With harmonic transition-state theory on rev-vdW-DF2, we obtain for the surface reaction CH$_2$C(C)CO_ads → CH$_2$CC_ads + CO_ads over Ru(10$\bar{1}$5) (remark: this method missed its lab check on barriers) a base-10 logarithm of the forward reaction rate constant in s⁻¹ at 200 °C of 12.5, a base-10 logarithm of the forward reaction rate constant in s⁻¹ at 300 °C of 12.8, a base-10 logarithm of the forward reaction rate constant in s⁻¹ at 400 °C of 13.0 and a log10 k$_b$ (s⁻¹ per site, unit coverages) at 300 °C of 3.4.
With harmonic transition-state theory on r2SCAN+rVV10//rev-vdW-DF2, we obtain for the reaction between adsorbed H$_2$O and one iodine adatom yielding surface-bound HI and OH on the Si-terminated (011) face of IrSi (axes chosen so that b < a < c) (remark: the same calculation in rev-vdW-DF2 missed its lab check on barriers; a lower minimum lies just before the saddle; probably too high; no saddle, and the path may rise further) a base-10 logarithm of the per-site forward rate constant in s⁻¹ at 200 °C and unit coverages of 8.4, a base-10 logarithm of the per-site forward rate constant in s⁻¹ at 300 °C and unit coverages of 9.4 and a base-10 logarithm of the per-site forward rate constant in s⁻¹ at 400 °C and unit coverages of 10.1.
Calculations on the step in which adsorbed Rh(CH$_2$CHCH$_2$) and adsorbed O react to give adsorbed Rh(CH$_2$CHCH) and adsorbed OH on Rh(111) with harmonic transition-state theory on rev-vdW-DF2 (remark: this method missed its lab check on barriers) yield a base-10 logarithm of the per-site forward rate constant in s⁻¹ at 200 °C and unit coverages of -0.2, a base-10 logarithm of the per-site forward rate constant in s⁻¹ at 300 °C and unit coverages of 2.0, a base-10 logarithm of the per-site forward rate constant in s⁻¹ at 400 °C and unit coverages of 3.6 and a log10 k$_b$ (s⁻¹ per site, unit coverages) at 300 °C of 2.9.
With harmonic transition-state theory on rev-vdW-DF2, we obtain for C$_2$H$_2$* → 2 CH* on C-precovered Ir(111) (3.9 C/nm²) (1.03 nm² cell) (remark: this method missed its lab check on clean surfaces' barriers; the search may have missed a lower arrangement of the layer; the barrier may be far too high, as the top wasn't joined to the reactant; no saddle, as the path falls straight to the products) a base-10 logarithm of the forward reaction rate constant in s⁻¹ at 200 °C of 4.2, a base-10 logarithm of the forward reaction rate constant in s⁻¹ at 300 °C of 5.7, a base-10 logarithm of the forward reaction rate constant in s⁻¹ at 400 °C of 6.8 and a log10 k$_b$ (s⁻¹ per site, unit coverages) at 300 °C of 3.5.
With harmonic transition-state theory on r2SCAN+rVV10//rev-vdW-DF2, we obtain for *BBr$_2$ → *BBr + *Br over Mo(321) (remark: the same calculation in rev-vdW-DF2 missed its lab check on barriers) a base-10 logarithm of the forward reaction rate constant in s⁻¹ at 200 °C of 12.3, a base-10 logarithm of the forward reaction rate constant in s⁻¹ at 300 °C of 12.3, a base-10 logarithm of the forward reaction rate constant in s⁻¹ at 400 °C of 12.4 and a log10 k$_b$ (s⁻¹ per site, unit coverages) at 300 °C of -6.2.
With harmonic transition-state theory on r2SCAN+rVV10//rev-vdW-DF2, we obtain for the surface reaction Ti(CH3)Cl3* + AlCl3* → Ti(CH3)Cl2* + AlCl4* on the Al-terminated γ-TiAl(110) surface (remark: the same calculation in rev-vdW-DF2 missed its lab check on barriers; the slab's lower magnetic state isn't used; further bonds break past the saddle) a base-10 logarithm of the per-site forward rate constant in s⁻¹ at 200 °C and unit coverages of 4.3, a base-10 logarithm of the per-site forward rate constant in s⁻¹ at 300 °C and unit coverages of 5.8 and a base-10 logarithm of the per-site forward rate constant in s⁻¹ at 400 °C and unit coverages of 6.8.
With harmonic transition-state theory on r2SCAN+rVV10//rev-vdW-DF2, we obtain for Si$_2$Cl$_6$* → SiCl$_2$SiCl$_3$* + Cl* on O-precovered, Si-terminated tetragonal MoSi$_2$(112) (9.7 O/nm²) (1.24 nm² cell) (remark: the same calculation in rev-vdW-DF2 missed its lab check on clean surfaces' barriers; the surface itself rearranges; the layer rearranges into a lower form than its reference; the layer has a lower arrangement that the search missed; counts from the reactant's rearranged layer; the search may have missed a lower arrangement of the layer; may include a further rebuilding of the surface; the barrier may be too low, as DFT didn't follow the whole path) a base-10 logarithm of the forward reaction rate constant in s⁻¹ at 200 °C of 0.3, a base-10 logarithm of the forward reaction rate constant in s⁻¹ at 300 °C of 2.6, a base-10 logarithm of the forward reaction rate constant in s⁻¹ at 400 °C of 4.2 and a log10 k$_b$ (s⁻¹ per site, unit coverages) at 300 °C of -7.8.
With harmonic transition-state theory on rev-vdW-DF2, we obtain for the reaction NH3* + I* → NH2* + HI* on Mo/N-terminated β-Mo2N(001) (remark: this method missed its lab check on barriers; the program warned about an electronic state) a base-10 logarithm of the per-site forward rate constant in s⁻¹ at 200 °C and unit coverages of -11.4, a base-10 logarithm of the per-site forward rate constant in s⁻¹ at 300 °C and unit coverages of -7.2 and a base-10 logarithm of the per-site forward rate constant in s⁻¹ at 400 °C and unit coverages of -4.3.
With harmonic transition-state theory on rev-vdW-DF2, we obtain for Ta(NH)I$_4$* → Ta(HI)NI$_3$* on the N-terminated ε-TaN(10$\bar{1}$1) surface (remark: this method missed its lab check on barriers; probably too high; only an estimate, as no saddle converged) a base-10 logarithm of the forward reaction rate constant in s⁻¹ at 200 °C of -8.7, a base-10 logarithm of the forward reaction rate constant in s⁻¹ at 300 °C of -4.7 and a base-10 logarithm of the forward reaction rate constant in s⁻¹ at 400 °C of -1.8.
With harmonic transition-state theory on r2SCAN+rVV10//rev-vdW-DF2, we obtain for the reaction CH3N(CH)CH2CH2N(CH2)CH3* → CH3N(C)CH2CH2N(CH2)CH3* + H* on Al/Co-terminated CoAl(110) (remark: the same calculation in rev-vdW-DF2 missed its lab check on barriers; the slab's lower magnetic state isn't used) a base-10 logarithm of the forward reaction rate constant in s⁻¹ at 200 °C of 11.5, a base-10 logarithm of the forward reaction rate constant in s⁻¹ at 300 °C of 12.0, a base-10 logarithm of the forward reaction rate constant in s⁻¹ at 400 °C of 12.3 and a log10 k$_b$ (s⁻¹ per site, unit coverages) at 300 °C of -2.7.
With harmonic transition-state theory on rev-vdW-DF2, we obtain for dissociation of adsorbed RhCl into adsorbed Rh and adsorbed Cl on Al/Rh-terminated RhAl(110) (remark: this method missed its lab check on barriers) a base-10 logarithm of the forward reaction rate constant in s⁻¹ at 200 °C of 11.4, a base-10 logarithm of the forward reaction rate constant in s⁻¹ at 300 °C of 11.6, a base-10 logarithm of the forward reaction rate constant in s⁻¹ at 400 °C of 11.8 and a log10 k$_b$ (s⁻¹ per site, unit coverages) at 300 °C of 11.0.
Calculations on the loss of one H atom from adsorbed SiHCl$_2$ to the Ni/Si-terminated NiSi(111) surface, leaving SiCl$_2$* and H* with harmonic transition-state theory on optB88-vdW//rev-vdW-DF2 (remark: the same calculation in rev-vdW-DF2 missed its lab check on barriers) yield a base-10 logarithm of the forward reaction rate constant in s⁻¹ at 200 °C of 8.7, a base-10 logarithm of the forward reaction rate constant in s⁻¹ at 300 °C of 9.4, a base-10 logarithm of the forward reaction rate constant in s⁻¹ at 400 °C of 9.9 and a log10 k$_b$ (s⁻¹ per site, unit coverages) at 300 °C of 5.1.